Computed values

crystal	space group	case	method	remark	result
wurtzite CdSe	P63mc	Pb on Cd's site	DD-RSH-CAM	-	distance from the Pb atom to its nearest neighbour, Se (charge +2) 2.64 Å; displacement of the Pb atom from the lattice site (charge +2) 0.02 Å; distance from the Pb atom to its nearest neighbour, Se (charge +1) 2.75 Å; displacement of the Pb atom from the lattice site (charge +1) 0.03 Å
AlP (F-43m) with Cd on 6.25% of the Al sites (1.5×10²¹ cm⁻³)	-	periodic array of neutral dopants, at the undoped r2SCAN lattice	r²SCAN	not checked against measurements	mean linear lattice strain if the cell were freed 0.425 %; linear lattice strain per dopant density 2.80 Å³; theoretical change in the band gap from the dopants' lattice strain alone 0.023 eV
sulfur-for-selenium substitution paired with a neighbouring selenium vacancy within the same selenium sublayer of free-standing 1L 2H-WSe2	-	-	r²SCAN+rVV10 + spin-orbit coupling	such values missed their lab check	transition level above valence band (0/-1) 1.27 eV; transition level below conduction band (0/-1) 0.14 eV; transition level relative to the vacuum level (0/-1) -3.82 eV
amorphous In-Ga oxide (In:Ga = 1:5)	-	O atom (bonded to 3 Ga at 1.82 to 1.96 Å) (the higher in coupling of 2 such), defect-free, quenched sample 5	HSE06 on r²SCAN geometries	such values missed their lab check; a learned potential made the glass	quadrupole coupling C_Q of ¹⁷O 6.09 MHz
a 5-layer stack of H-MoTe2 in AbA BcB AbA BcB CaC stacking	-	sites lettered from the bottom, anions in capitals	LDA	not checked against measurements	lattice constant (fixed at the lone layer's) 3.465 Å; electrostatic potential step (vacuum above minus below) -139.8 mV; out-of-plane 2D polarization (positive upward) -1.238 pC/m
a shorted capacitor of polar (Pca21) HfO2 (001) between Ti-ended TiN(111) electrodes	-	8 cation planes thick, rock-salt TiN strained to fit the film, abrupt single-domain model, polarization counted from cubic fluorite, with 1 O added for each outermost cation at its top interface, polarized away from the top interface, at the interface that the polarization points toward	r²SCAN+rVV10	not checked against measurements	distance from the film's outermost cations to the electrode's first plane 2.60 Å; buckling of the electrode's first plane 0.27 Å; Bader charge of the nearer half of the electrode 3.87 e/nm²; mean Bader charge of the film's outermost O -1.34 e; greatest height of the film's O beyond its outermost cations 1.40 Å
aqueous [WO2F3(H2O)]⁻ + e⁻ = [WOF3(OH)2]²⁻	-	-	ωB97M-V/SMD//B3LYP-D4 with no outer waters and a literature proton hydration energy	this method missed its lab check; the method's mean absolute error on like measurements is 0.49 V	standard reduction potential vs SHE -0.85 V
amorphous In-Ga-O with In:Ga = 1:2	-	In atom (bonded to 5 O; 3.81 Å from the defect) at an O vacancy (charge +2; the missing O was bonded to 1 In and 2 Ga; nearest metals Ga at 2.0 Å, Ga at 2.1 Å, In at 2.2 Å, Ga at 3.3 Å and Ga at 3.5 Å)	LAK on r²SCAN geometries	such values missed their lab check, which had only other elements; a learned potential made the glass	quadrupole coupling C_Q of ¹¹⁵In -184 MHz
amorphous In-Zn-O with In:Zn = 1:2	-	In atom (with a share of the trapped electrons; neighbours O at 2.15, 2.16, 2.21, 2.34 and 2.35 Å; nearest metal In at 2.86 Å; 2.86 Å from the defect) at interstitial H (charge -1; as a hydroxyl; nearest metals Zn at 2.2 Å, Zn at 2.2 Å, Zn at 2.6 Å, In at 2.7 Å and In at 2.9 Å)	r²SCAN	a learned potential made the glass; it may ionize in a larger cell; metals trap two of the electrons, and in HSE06 such forms are almost never as stable as charge +1	gain of s electrons in the atom's sphere (relative to the same atom without the defect) 0.06
amorphous Ga-Zn oxide (Ga:Zn = 2:1)	-	Ga atom (bonded to 4 O; 3.21 Å from the defect) at an O vacancy with one H 3.6 Å away (charge -1; as H on metal; the missing O was bonded to 2 Ga and 1 Zn; the metals nearest to the vacant site are Ga at 1.5 Å, Ga at 1.6 Å, Zn at 2.1 Å, Ga at 3.2 Å and Ga at 3.2 Å)	r²SCAN	such values missed their lab check; a learned potential made the glass; metals trap two of the electrons; includes a lasting rearrangement of the glass; the sign means little, as η is near 1	quadrupole coupling C_Q of ⁷¹Ga -15.1 MHz; field-gradient asymmetry η 0.99
a single W adatom on Cu(111) with Sb in a quarter of its top layer	-	-	r²SCAN+rVV10	not checked against measurements; the adatom is metastable, as it's lower once it enters or rearranges the surface; functionals disagree on its spin; the added element's arrangement is assumed	hopping diffusion barrier in the easiest direction 0.412 eV; barrier for exchange with a surface atom 0.730 eV
In3AlAs4	P-43m, #215	Ag_Al, an ordered alloy	r²SCAN+rVV10 with HSE06 band edges	not converged with the cell's size; spin-orbit coupling matters here, and is left out; less sure for a partly filled d or f shell	transition level above valence band (0/-1) 0.23 eV; transition level below conduction band (0/-1) 0.80 eV
polar orthorhombic (Pca21) ZrO2 with Ce on 12.5% of the cation sites	-	(111) film at +2% biaxial strain, one quasi-random Zr28Ce4O64 cell, lowest unconstrained path found for polarization reversal in 32 formula units	HSE06 on r²SCAN+rVV10 geometries	-	theoretical band gap (at the transition state) 3.91 eV
wurtzite aluminum nitride	P63mc, #186	Hf_Al-S_N associate, charge 0, spin 1, about C3v symmetry, nucleus: S with 3 Al at 2.19 Å and 1 Hf at 2.40 Å, part of the defect, 2.4 Å from the atom with the most spin	HSE	the isotropic part lacks core polarization	isotropic ³³S hyperfine coupling a -13.8 MHz; axial ³³S hyperfine coupling b (A∥ = a + 2b) -0.61 MHz
Co2PdTa4Se12	C2/m, #12	r2SCAN structure, axes b < a < c	PBEsol + Boltzmann transport with a constant mean free path	the same calculation in r2SCAN missed its lab check; without dispersion, so weakly bound layers or chains may lie too far apart; its Fermi surface is small, so slight doping could change this greatly; may not be converged; so anisotropic that a polycrystal's value can lie far from the mean; numerically unsure, as it hardly conducts in one direction	ordinary weak-field Hall coefficient at 295 K (negative if electron-like) (averaged over directions) -134 ×10⁻¹⁰ m³/C
Bi_4 on hydroxylated α-Al2O3(0001) (15.3 bridging OH nm⁻²)	-	lowest heaped or upright form	r²SCAN+rVV10	-	shortest Bi-Bi distance within the cluster 2.98 Å; shortest distance to a surface H atom 2.85 Å; net Bader charge on the cluster 0.09 e; net Hirshfeld spin moment on the cluster 0.0 μB; adhesion energy against the free cluster frozen in this shape (positive if bound) 0.78 eV
C	Fd-3m	vacancy of C next to a vacancy of C, net spin 1 μB at charge -1 and 0 μB at charge -2	DD-r²SCAN	the spin is unsure; may be a broken-symmetry spin state	mass-weighted displacement ΔQ between the charge states (-1/-2) 0.34 amu^½ Å; largest displacement of an atom between the charge states (-1/-2) 0.05 Å
InAlP2	P-4m2	W on In's site	HSE	-	distance from the W atom to its nearest neighbour, P (charge +2) 2.34 Å; displacement of the W atom from the lattice site (charge +2) 0.02 Å; distance from the W atom to its nearest neighbour, P (charge +1) 2.38 Å; displacement of the W atom from the lattice site (charge +1) 0.02 Å; distance from the W atom to its nearest neighbour, P (charge 0) 2.41 Å; displacement of the W atom from the lattice site (charge 0) 0.03 Å
the reaction MoCp2Cl2* + Si* → MoCp2Cl* + SiCl* on Mo(110) precovered with 11.4 Si per nm²	-	1.75 nm² cell	harmonic transition-state theory on r²SCAN+rVV10//rev-vdW-DF2	the same calculation in rev-vdW-DF2 missed its lab check on clean surfaces' barriers; the surface itself rearranges; may be too fast, as any rise to the separated fragments isn't counted	log10 of the forward rate constant in s⁻¹ (200 °C, per site at unit coverages) 3.0; log10 of the forward rate constant in s⁻¹ (300 °C, per site at unit coverages) 4.9; log10 of the forward rate constant in s⁻¹ (400 °C, per site at unit coverages) 6.2
buckled-dimer p(2×2) phase of the pristine Si(100) surface	-	etch step CF3I(g) → CF3 (on 1 Si) + I (on 1 Si) (CF3I breaking its C-I bond), 1.18 nm² cell	HSE06-D3(BJ)//r²SCAN+rVV10	its k-points omit Γ, so the gap may be too wide	theoretical gap of the thin slab with its surface states (before the step) 0.80 eV; highest occupied level of the slab (before the step, relative to vacuum) -5.51 eV; lowest unoccupied level of the slab (before the step, relative to vacuum) -4.71 eV; theoretical gap of the thin slab with its surface states (at the transition state) 0.82 eV; theoretical gap of the thin slab with its surface states (with the products adsorbed) 0.96 eV
4-atom tantalum nucleus on the surface of monolayer WS2	-	lowest form found, unreacted with the surface	HSE06+D3(BJ)//r²SCAN+rVV10	the same calculation in r2SCAN+rVV10 missed its lab check; the intact adatom is only metastable; rests on an intact structure that is metastable against reacting with the surface; the program warned about an electronic state	binding energy per atom against isolated adatoms (positive if bound) 2.80 eV
amorphous In-Ga-Zn oxide (In:Ga:Zn = 1:3:2)	-	Zn atom (bonded to 4 O at 1.94 to 2.10 Å), defect-free, quenched sample 6	r²SCAN	such values missed their lab check; a learned potential made the glass	quadrupole coupling C_Q of ⁶⁷Zn 35.6 MHz; field-gradient asymmetry η 0.14
MoO2Cl2 adsorbed on hydroxylated monoclinic ZrO2(001), with 7.5 bridging OH per nm²	-	coverage 0.93 per nm², intact	r²SCAN+rVV10	partly dissociated, with a bond stretched by over 18%; distant slab atoms move, so it may depend on the cell's size	net Bader charge on the adsorbate -0.25 e; vacuum level shift on adsorption 0.57 eV
interstitial O2 molecule in amorphous In-Ga-Zn oxide (In:Ga:Zn = 2:1:1)	-	-	r²SCAN	a learned potential made the glass; not checked against measurements; only 4 of 8 sites gave a value; it may sooner change its charge at most sites; a lower hop is often missed; one hop doesn't show how mobile it is; the sites that gave a value needn't be typical	standard deviation over sites beside voids of the lowest single-hop barrier (charge 0, O2 moves to another place) 0.95 eV
non-crystalline In–Ga–Zn oxide with [In]:[Ga]:[Zn] = 5:1:6	-	In atom (bonded to 5 O; to 6 O without the defect; 2.90 Å from the defect) at interstitial H (charge -1; as a hydroxyl; nearest metals Zn at 2.3 Å, Zn at 2.6 Å, In at 2.7 Å, In at 2.9 Å and In at 2.9 Å)	HSE06 on r²SCAN geometries	such values missed their lab check, which had only other elements; a learned potential made the glass; it may ionize in a larger cell; metals trap two of the electrons, and in HSE06 such forms are almost never as stable as charge +1; includes a lasting rearrangement of the glass	quadrupole coupling C_Q of ¹¹⁵In -171 MHz
zincblende gallium arsenide	F-43m, #216	Ge_i, in the lowest form on its migration path	r²SCAN	this method missed its lab check	relaxation volume (charge 0) 29.6 Å³
wurtzite AlN with 16.7% Zn and 16.7% Hf on the cation sublattice	-	(0001) film at -1% biaxial strain, one quasi-random Al32Zn8Hf8N48 cell, uniform polarization reversal through the layered hexagonal structure	r²SCAN+rVV10	-	mean travel of the anions relative to the cations 1.196 Å; effective charge of an anion over its travel -2.94 e
4H-silicon carbide	-	P_Si-V_C associate, on the hexagonal site of Si and the quasi-cubic site of C, net spin 0 μB at charge +3 and 1 μB at charge +2, in a metastable form at charge +2	HISS	the pair isn't bound at some charges; such values missed their lab check	vertical emission energy if radiative (electron capture at charge +3) 2.10 eV; vertical photoionization energy (electron release from charge +2) 3.32 eV; vertical emission energy if radiative (hole capture at charge +2) 0.36 eV; vertical photoionization energy (hole release from charge +3) 1.58 eV
Si-decorated Σ3 (112)[1-10] coherent twin boundary of bcc W	-	substituting for W, 1.36 solute atoms per nm²	r²SCAN + Landauer transport	this method missed its lab check on pure metals' clean boundaries; the functionals differ widely on the added resistance; may not be converged	specific resistance added to the clean boundary's 0.185 fΩ m²; specific resistance 1.18 fΩ m²; mean electron reflection probability 49.7 %; Landauer conductance per area 0.4213 ×10¹⁵ S/m²
reaction AlH2(Me-amd)* → AlH2* + Me-amd* on Al-terminated Ni2Al3(10-11)	-	Me-amd: N,N'-dimethylacetamidinate	harmonic transition-state theory on r²SCAN+rVV10//rev-vdW-DF2	the same calculation in rev-vdW-DF2 missed its lab check on barriers; the barrier may be far too high, as the path may not begin at the reactant's lowest pose; no saddle, as the path falls straight to the products	log10 of the forward rate constant in s⁻¹ (200 °C) 7.1; log10 of the forward rate constant in s⁻¹ (300 °C) 8.3; log10 of the forward rate constant in s⁻¹ (400 °C) 9.2; log10 of the backward rate constant in s⁻¹ (300 °C, per site at unit coverages) 7.7; log10 of the reaction probability per collision from the gas (300 °C) 0.0
zircon-type hafnium silicate	-	B_Si-P_Si associate, charge +1, spin 1/2, about Cs symmetry, nucleus: Hf with 8 O at 2.07 to 2.34 Å, 3.91 Å from the atom with the most spin	HSE	the isotropic part lacks core polarization	isotropic ¹⁷⁷Hf hyperfine coupling a -2.81 MHz; axial ¹⁷⁷Hf hyperfine coupling b (A∥ = a + 2b) 0.23 MHz
α-cristobalite SiO2(101) with 4.9 single silanols per nm²	-	reaction O-AlH2(NMe3)* + H2O → O-AlH(OH)(NMe3)* + H2 (co-reactant's ligand exchange; following O-H* + AlH3(NMe3) → O-AlH2(NMe3)* + H2; the grafted Al is bonded to one O of the surface), 1.63 nm² cell	transition-state theory on r²SCAN+rVV10	this method missed its lab check on barriers; a higher saddle may lie on the way	log10 of the rate constant of crossing the barrier in s⁻¹ (from the adsorbed state, 400 °C) 9.0